Calculated properties

Pb5SnS3Se3 (P3m1), N incorporated on the S sublattice (site 1 of 3), 1 of 9 replaced by r2SCAN+rVV10 (remark: doubtful) => M_tot per cell 0.500 Bohr magnetons, largest on-site spin moment 0.063 Bohr magnetons
In5AlP5Sb (P3m1), neutral In-on-P antisite (site 2 of 5), 48-atom cell by DFT-PBEsol => M_tot per cell 0.066 Bohr magnetons, largest on-site spin moment 0.013 Bohr magnetons
ScNiAlO4 (Imma), neutral O vacancy (2-fold site), 28-atom cell by DFT-PBEsol (remark: not the ground state) => M_tot per cell 6.031 Bohr magnetons, largest on-site spin moment 1.494 Bohr magnetons
Ba2OsHO6 (Cm), neutral O-site vacancy (site 4 of 5), 30-atom host supercell by DFT-PBEsol (remark: not the ground state; doubtful: the cell isn't fully relaxed) => M_tot per cell 3 Bohr magnetons, largest on-site spin moment 1.051 Bohr magnetons
zinc-blende InP (F-43m), Ti substituting for In, 1 in 16 by mBEEF => M_tot per cell 1 Bohr magnetons, largest on-site spin moment 0.873 Bohr magnetons
Sr2Bi2O5 (Pnma), Si incorporated on the Bi sublattice (site 2 of 2), 1 of 8 replaced by DFT-PBEsol (remark: doubtful) => M_tot per cell 0.333 Bohr magnetons, largest on-site spin moment 0.021 Bohr magnetons
ZnInNO (Pmc2_1), neutral In-site vacancy, 32-atom host supercell by DFT-r2SCAN => M_tot per cell 2.989 Bohr magnetons, largest on-site spin moment 0.773 Bohr magnetons
MgTiF6 (R-3), Ga substituting for Ti, 1 in 4 by DFT-HSE06 => M_tot per cell 1 Bohr magnetons, largest on-site spin moment 0.153 Bohr magnetons